Computed values

Q: What does r2SCAN+rVV10 give for C₃₂H₃₆FeN₄ (P-1)?
A: The μ0M is 0.039 T.

Q: What does DFT-r2SCAN give for Fe₅RhIr₂ (I4/mmm)?
A: The μ0M is 2.05 T and the spin polarisation P(EF) is -32 %.